At the r2SCAN+U level, Li4PbCoO6 in C2 shows a b-axis electron effective mass of 2.5 m0, an electron effective mass along the a axis of 3.7 m0 and a m_e* (⊥ ab) of 44 m0.
According to r2SCAN+rVV10, ErAgUS4 in Imma has a size of the spin moment μ_S per uranium atom with spin-orbit interaction, neglecting 4f moments of 1.89 μ_B and a total spin magnetization (SOC included, 4f moments excluded) of 1.92 μB per formula unit.
According to r2SCAN+rVV10, Sr2InBi5 in I4/mmm has a spectral reflectance R(λ) at 450 nm of 70 %, a spectral reflectance R(λ) at 550 nm of 74 %, a spectral reflectance R(λ) at 633 nm of 77 % and a spectral reflectance R(λ) at 650 nm of 78 %.
At the r2SCAN level, CoPdZn2 in P4/mmm shows a Co–Zn nearest-neighbor distance of 2.54 angstrom and a Pd–Zn nearest-neighbor distance of 2.62 angstrom.